First-principles data

With r2SCAN, we obtain for the (101̄0) surface of GaRhU (space group P6̄2m, no. 189) an E_surf of 1.46 J m-2.
With r2SCAN, we obtain for the (201̄) surface of TiV₄W (space group C2/m, no. 12) an E_surf of 2.61 J m-2.